Computed values

At the r2SCAN level, Ru_Ti at the (131) twin boundary in C54 TiSi2 (substitutional on the Ti sublattice, 1.0 Å from the grain-boundary plane, coverage 1 atom per 0.73 nm², cell with a shortest and c longest) (remark: not checked against measurements) shows an E_seg vs. substitutional solute in bulk TiSi2 (E_seg < 0: segregation favored) of -0.26 eV.

At the r2SCAN level, Ti substituting for Si at the coincidence interface of C54 TiSi2(001) with Ta-terminated WC-type TaN(0001) (substituting for Si 1.0 Å from the interface plane, one antisite atom per 1.38 nm², matched at 7:19 surface cells, rotated by 4.2°, TaN strained by -1.2% and -1.8%, with a the shortest axis and c the longest) (remark: not checked against measurements; an idealized interface, with no sites tried inside the TaN; the host has moments that may be an artifact) shows an E_seg vs. substitutional solute in bulk TiSi2 (E_seg < 0: segregation favored) of -0.83 eV.

At the PBEsol level, sulfur substituted for titanium at the coherent interface between C54-phase TiSi2(001) and oxygen-terminated alpha-quartz SiO2(0001) (0.59 nm² per solute atom, 1:1 coincidence of surface unit cells, 0.1° in-plane rotation, strain in SiO2 of -2.9% and -3.4%, a-axis shortest and c-axis longest) (remark: not checked against measurements; an idealized interface, with no sites tried inside the SiO2; a lower, rearranged form isn't counted; the solute relaxes over 1 Å off that site) shows a segregation energy at the most stable site, relative to a substitutional site in bulk TiSi2 (negative = favorable segregation) of -2.39 eV.

At the r2SCAN level, B substituting for Si at the coincidence interface of C54 TiSi2(001) with Ti-terminated TiN(111) (substituting for Si 2.1 Å from the interface plane, one solute atom per 1.38 nm², matched at 7:19 surface cells, rotated by 4.2°, TiN strained by -3.1% and -3.6%, with a the shortest axis and c the longest) (remark: not checked against measurements; an idealized interface, with no sites tried inside the TiN; the host has moments that may be an artifact; the interface was relaxed in a higher electronic state; the solute relaxes over 1 Å off that site) shows an E_seg vs. substitutional solute in bulk TiSi2 (E_seg < 0: segregation favored) of -0.78 eV.

According to RPBE+D4, Si substituting for Ti at the coincidence interface of C54 TiSi2(001) with two sheets of graphene (one antisite atom per 0.59 nm², matched at 1:4 surface cells, rotated by 0.1°, graphene strained by -2.8% and -3.4%, with a the shortest axis and c the longest) (remark: not checked against measurements; an idealized interface, with no sites tried inside the graphene; the antisite atom relaxes over 1 Å off that site) has a segregation energy at the most stable site, relative to a substitutional site in bulk TiSi2 (negative = favorable segregation) of -2.93 eV.

At the r2SCAN level, S substituting for Ti at the coincidence interface of C54 TiSi2(001) with Ru(0001) (one solute per 0.79 nm² of interface, 1:3 commensurate surface cells, twist angle 29.9°, in-plane strains of 2% and 1.4% in Ru, axes chosen so that a < b < c) (remark: not checked against measurements; an idealized interface, with no sites tried inside the Ru) shows a segregation energy at the most stable site, relative to a substitutional site in bulk TiSi2 (negative = favorable segregation) of -1.25 eV.

According to PBEsol, Cl substituting for Si at the coincidence interface of C54 TiSi2(001) with Si-terminated 3C-SiC(111) (0.59 nm² per solute atom, 3:7 coincidence of surface unit cells, 10.7° in-plane rotation, strain in SiC of 1.6% and 1%, a-axis shortest and c-axis longest) (remark: not checked against measurements; an idealized interface, with no sites tried inside the SiC) has a segregation energy at the most stable site, relative to a substitutional site in bulk TiSi2 (negative = favorable segregation) of -1.05 eV.